DFT results

Task: estimate the HSE result for a Mn_{Au} center in fluorite-type AuIn2 (1/8 substitution) (remark: doubtful: a missing or small moment may come from starting with too little spin, or none).
Answer: density of states N(E) averaged over approximately EF ± 0.4 eV 0.345 states/eV per atom

Task: estimate the MVS result for monoclinic Hf5C4O (C2/m).
Answer: density of states N(E) averaged over approximately EF ± 0.4 eV 0.187 states/eV per atom

Task: estimate the r2SCAN+D3(BJ)-ATM+SOC result for triclinic Zr4VCN4 (P1).
Answer: density of states N(E) averaged over approximately EF ± 0.4 eV 0.388 states/eV per atom

Task: estimate the r2SCAN+SOC result for tetragonal Sr2Pt3AuAs4 (strontium platinum gold arsenide) (P-4m2).
Answer: density of states N(E) averaged over approximately EF ± 0.4 eV 0.373 states/eV per atom

Q: What does HSE give for a neutral Ga_{Mo} center in tetragonal intermetallic Hf2MoGa5 (I4/mmm) (supercell of 32 atoms)?
A: The density of states N(E) averaged over approximately EF ± 0.4 eV is 0.326 states/eV per atom.

Task: estimate the BEEF-vdW result for a neutral V_{La} center (next to 1 Ag, 4 Al and 9 La) in tetragonal intermetallic La4AgAl (P4/mmm) (supercell of 24 atoms).
Answer: density of states N(E) averaged over approximately EF ± 0.4 eV 1.183 states/eV per atom

Task: estimate the HSEsol result for a neutral V_{Te} center (next to 6 In) in rhombohedral In2Ga2STe3 (R3m) (supercell of 32 atoms).
Answer: density of states N(E) averaged over approximately EF ± 0.4 eV 0.290 states/eV per atom

Q: What does HISS give for a neutral V_{Si} center in cubic TaMn2Si (tantalum manganese silicide) (Fm-3m) (supercell of 32 atoms)?
A: The density of states N(E) averaged over approximately EF ± 0.4 eV is 0.271 states/eV per atom, the spin polarisation near the Fermi level is -23.75 %, the net spin magnetisation per cell is 18.39 Bohr magnetons and the maximum spin magnetic moment on a single atom is 3.275 Bohr magnetons.

Q: What does r²SCAN give for a neutral H_{i} center in tetragonal ScZn2Ge (scandium zinc germanide) (P4/mmm) (supercell of 32 atoms)?
A: The density of states N(E) averaged over approximately EF ± 0.4 eV is 0.278 states/eV per atom.

Q: What does r2SCAN+SOC give for a neutral P_{i} center in tetragonal BaPt2P2 (barium platinum phosphide) (I4/mmm) (supercell of 25 atoms)?
A: The density of states N(E) averaged over approximately EF ± 0.4 eV is 0.325 states/eV per atom.

Q: What does GGA-PBEsol give for Zr2Ti2Fe2As3 (Amm2)?
A: The density of states N(E) averaged over approximately EF ± 0.4 eV is 0.885 states/eV per atom, the polycrystalline shear modulus in the Voigt-Reuss-Hill approximation is 80.62 GPa, the polycrystalline Young's modulus (Hill) is 210.2 GPa, the maximum phonon frequency at Γ (simulation cell) is 326.0 cm⁻¹, the polycrystalline Poisson's ratio ν (Hill average) is 0.303 and the longitudinal sound velocity vl (polycrystalline) is 6.144 km s⁻¹.

Q: What does r²SCAN give for a Zr_{Sc} center in B2 ScRu (Pm-3m) (1/16 substitution)?
A: The density of states N(E) averaged over approximately EF ± 0.4 eV is 0.827 states/eV per atom.

Task: estimate the vdW-DF3-opt1 result for a neutral Zr vacancy in Zr2WMo3 (R-3m) (24-atom cell).
Answer: density of states N(E) averaged over approximately EF ± 0.4 eV 0.848 states/eV per atom

Task: estimate the GGA-PBEsol result for monoclinic intermetallic V7W2Mo2 (C2/m).
Answer: density of states N(E) averaged over approximately EF ± 0.4 eV 1.090 states/eV per atom, polycrystalline shear modulus in the Voigt-Reuss-Hill approximation 57.02 GPa, polycrystalline Young's modulus (Hill) 158.2 GPa, polycrystalline Poisson's ratio ν (Hill average) 0.387, longitudinal sound velocity vl (polycrystalline) 5.570 km s⁻¹ and transverse elastic wave velocity in the polycrystal 2.388 km s⁻¹

Q: What does MS1 give for Ga4Al2N3As3 (R3)?
A: The density of states N(E) averaged over approximately EF ± 0.4 eV is 0.128 states/eV per atom.

Q: What does r²SCAN give for a neutral V_{Pd} center in trigonal Sr3Pd6Bi2Sb (strontium palladium bismuth antimonide) (P-3m1) (supercell of 36 atoms)?
A: The density of states N(E) averaged over approximately EF ± 0.4 eV is 0.328 states/eV per atom.

Q: What does GGA-PBEsol give for orthorhombic Mn2GaB2 (manganese gallium boride) (Cmmm)?
A: The density of states N(E) averaged over approximately EF ± 0.4 eV is 0.652 states/eV per atom, the spin polarisation near the Fermi level is 13.00 % and the maximum spin magnetic moment on a single atom is 0.388 Bohr magnetons.

Task: estimate the GGA-PBEsol result for a Pb_{Al} center (next to 4 Pt) in tetragonal intermetallic Pt2CuAl3 (P-4m2) (1/12 substitution).
Answer: density of states N(E) averaged over approximately EF ± 0.4 eV 0.396 states/eV per atom

Task: estimate the optB86b-vdW+U result for a neutral V_{Ir} center in tetragonal IrCuO4 (iridium copper oxide) (I4_1md) (supercell of 24 atoms).
Answer: density of states N(E) averaged over approximately EF ± 0.4 eV 0.590 states/eV per atom

Task: estimate the GGA-PBEsol result for an In_{Pd} center in rhombohedral RhPd3As8 (rhodium palladium arsenide) (R-3) (1/6 substitution).
Answer: density of states N(E) averaged over approximately EF ± 0.4 eV 0.339 states/eV per atom

Q: What does AM05 give for a neutral V_{Sr} center in tetragonal SrNbO3 (strontium niobium oxide) (I4/mcm) (supercell of 40 atoms)?
A: The density of states N(E) averaged over approximately EF ± 0.4 eV is 0.236 states/eV per atom.

Q: What does LDA give for a neutral V_{Mo} center (next to 11 Al and 1 Ti) in monoclinic intermetallic TiMo2Al8 (Cm) (supercell of 33 atoms)?
A: The density of states N(E) averaged over approximately EF ± 0.4 eV is 0.450 states/eV per atom.

Q: What does LDA give for a neutral Al_{Sb} center in hexagonal Y6AlSb2 (yttrium aluminum antimonide) (P-62m) (supercell of 27 atoms)?
A: The density of states N(E) averaged over approximately EF ± 0.4 eV is 1.382 states/eV per atom.

Task: estimate the OFR2 result for a Zr_{Mo} center in beta-molybdenum diboride (1/8 substitution).
Answer: density of states N(E) averaged over approximately EF ± 0.4 eV 0.274 states/eV per atom

Q: What does BLYP give for a neutral H interstitial in ZrTa2Ir9 (P4/mmm) (24-atom cell)?
A: The density of states N(E) averaged over approximately EF ± 0.4 eV is 0.423 states/eV per atom.

Q: What does r2SCAN+SOC give for a Zn_{Au} center (6-fold site) in rhombohedral intermetallic YPdAu4 (R3m) (1/16 substitution)?
A: The density of states N(E) averaged over approximately EF ± 0.4 eV is 0.409 states/eV per atom.

Q: What does optB86b-vdW give for Rh4SiP (R-3m)?
A: The density of states N(E) averaged over approximately EF ± 0.4 eV is 0.563 states/eV per atom.

Q: What does GGA-PBEsol give for Sc substituting for W in WGe2 (I4/mmm) (1 in 9)?
A: The density of states N(E) averaged over approximately EF ± 0.4 eV is 0.293 states/eV per atom.

Q: What does r²SCAN give for a Bi_{Sn} center in orthorhombic MnSn2SbO8 (Cmmm) (1/4 substitution)?
A: The density of states N(E) averaged over approximately EF ± 0.4 eV is 0.096 states/eV per atom, the spin polarisation near the Fermi level is 59.95 %, the net spin magnetisation per cell is 7.002 Bohr magnetons and the maximum spin magnetic moment on a single atom is 3.420 Bohr magnetons.

Task: estimate the HSE result for monoclinic intermetallic YPd8Ga4 (C2/m).
Answer: density of states N(E) averaged over approximately EF ± 0.4 eV 0.324 states/eV per atom

Q: What does rev-vdW-DF2 give for orthorhombic LuB2C (Pbam)?
A: The density of states N(E) averaged over approximately EF ± 0.4 eV is 0.187 states/eV per atom.

Q: What does r2SCAN+rVV10 give for orthorhombic intermetallic Pt5Al3 (Pbam)?
A: The density of states N(E) averaged over approximately EF ± 0.4 eV is 0.275 states/eV per atom.